1. gallium phosphide, Cl(P), net spin 0 μB at charge +2 and 1 μB at charge +1: r2SCAN (remark: one charge is never the lowest (negative U); such energies were too low in their lab check) vertical PL energy, conduction band electron captured by the defect at q = +2 0.50 eV, vertical photoionization energy for electron emission from charge state +1 0.60 eV, photon energy of vertical emission on hole capture at charge +1, if radiative 1.25 eV, vertical hole photoionization energy of the defect in charge state +2 1.35 eV
2. amorphous LaAlO3, reaction La-O + CH3OH → La-OCH3 + H-O of one molecule with one La-O bond, at one 2.45 Å bond picked for a low transition state, with the attacked La bonded to 7 O, and the leaving O to 1 Al and 2 La at angles of 96° and 122° to the bond, in the product: r2SCAN+rVV10 (remark: a learned potential made the glass; other bonds change too; the molecule falls apart with no barrier; the attacked bond doesn't fully break) Bader charge on La at the site of attack 2.18 e, Bader charge of the leaving oxygen -1.50 e, Bader charge on the O atom of the molecule -1.25 e, Bader charge on the transferred H atom 0.66 e
3. hydroxylated α-Al2O3(0001) (15.3 bridging OH/nm²), Ni atom (in C5H5Ni; bonded to 5 C, and to 3 O of the surface) of the adsorbed product of the step O-H* + NiCp2 → O-Ni(C5H5)* + CpH, coverage 0.73 per nm²: r2SCAN on r2SCAN+rVV10 geometries (remark: the product may have lower forms) Bader atomic charge q(Ni) in the electronic ground state 1.08 e, Bader charge on Ni in the core-hole state, including the charge of the hole 0.98 e, local spin magnetic moment on Ni in the ground state 1.49 μ_B, local spin moment of Ni in the presence of the core hole 0.48 μ_B, adsorbate Bader electron gain in the core-hole state (overstates charge transfer) 0.45
4. gaseous PO(OH), name: hydroxooxophosphorus: binary-encounter-Bethe (BEB) theory on G0W0 levels//ωB97X-D3(BJ) (remark: not checked against measurements) total electron-impact ionization cross section at 12 eV 0.0530 Å², total electron-impact ionization cross section at 15 eV 0.504 Å², total electron-impact ionization cross section at 20 eV 1.77 Å², total electron-impact ionization cross section at 30 eV 3.78 Å², total electron-impact ionization cross section at 50 eV 5.66 Å², total electron-impact ionization cross section at 70 eV 6.25 Å²
5. CdI2-type ZnBr2 on SnSe2 in antiparallel AbC AcB stacking, sites lettered from the bottom, anions in capitals, strained to a common lattice: HSE06 on r2SCAN+rVV10 geometries (remark: not checked against measurements) calculated band gap 1.44 eV
6. amorphous gallium zinc oxide with an atomic Ga:Zn ratio of 1:5, O atom (neighbours Zn at 1.92 Å (which has 4 O), Zn at 1.96 Å (4 O), Zn at 2.04 Å (5 O), Zn at 2.07 Å (4 O)), defect-free, quenched sample 3, 1 eV broadening, energy scale calibrated to ZnO's measured peak: LAK with a full core hole on r2SCAN geometries (remark: such values missed their lab check; a learned potential made the glass) onset energy of the oxygen K-edge NEXAFS spectrum at the 0.25 Mb level 531.90 eV, O K-edge XAS intensity-weighted average energy (IWAE, 528–548 eV) 538.46 eV, energy of the 1st of 2 peaks in the oxygen K-edge X-ray absorption spectrum 535.3 eV, hν at the 2nd of 2 O K-edge absorption maxima 545.5 eV
7. reaction Si2Cl6* → 2 SiCl3* on Si-terminated PtSi(011) (axes b < a < c) precovered with 3.8 CH2CHCH2 per nm², 1.58 nm² cell: RPBE//rev-vdW-DF2 (remark: the barrier may be too low, as DFT didn't follow the whole path; DFT didn't follow the whole path) transition-state energy relative to the gas-phase reactant 2.15 eV
8. ferroelectric orthorhombic hafnium oxide, Al(Hf)–N(O), charge +1, spin 1/2, on the O site with 3 Hf at a mean 2.10 Å, about C1 symmetry, nucleus: Al with 4 O at 1.81 to 2.02 Å and 1 N at 1.93 Å, part of the defect, 1.93 Å from the atom with the most spin: PBEsol on HSE06 geometries (remark: the electron may be partly the host's own; the isotropic part lacks core polarization) ²⁷Al isotropic hyperfine coupling constant -31.4 MHz, b(²⁷Al) = (A_∥ − A_iso)/2 0.73 MHz
9. CoSi2 (space group Fm-3m), randomly placed Ag atoms on Co sites, 12.1 per 100 lattice sites, or 36% of the Co sites: PBEsol density of states at the Fermi level 0.28 states/(eV atom)
10. gas-phase ligand exchange Hf(N(CH3)2)3Cp + AlH3 → HfH(N(CH3)2)3 + AlH2Cp: transition-state theory with Eckart tunneling on ωB97M-V//ωB97X-D3(BJ) (remark: not checked against measurements; in ωB97M-V at 300 °C it's limited by the products' separation, so only an upper bound; overstated, as the saddle lies below the reactants; the pair may be trapped as a complex) decadic logarithm of the fraction of reactive collisions in the infinite-pressure limit at 100 °C -10.5, decadic logarithm of the fraction of reactive collisions in the infinite-pressure limit at 200 °C -7.9, decadic logarithm of the fraction of reactive collisions in the infinite-pressure limit at 300 °C -6.2, decadic logarithm of the fraction of reactive collisions in the infinite-pressure limit at 400 °C -5.1
11. individual Co adatom on top of the second pseudomorphic Co layer on Rh(111): transition-state theory on RPBE with PBEsol's prefactor (remark: not checked against measurements; it's partly embedded in the top layer; the added element's arrangement is assumed; the prefactor is assumed, and may be tenfold off) Γ_ex per path for adatom exchange with a surface atom at 25 °C 46000 s⁻¹, Γ_ex per path for adatom exchange with a surface atom at 100 °C 2e+06 s⁻¹, Γ_ex per path for adatom exchange with a surface atom at 250 °C 1.5e+08 s⁻¹, Γ_ex per path for adatom exchange with a surface atom at 400 °C 1.6e+09 s⁻¹
12. RhSi (space group Pnma), Ca migration by the vacancy mechanism, on Si's site, paired with a vacancy of Si, axes b < a < c: optB86b-vdW on r2SCAN geometries (remark: the same calculation in r2SCAN missed its lab check; an upper bound) activation energy of diffusion at a fixed vacancy concentration 0.73 eV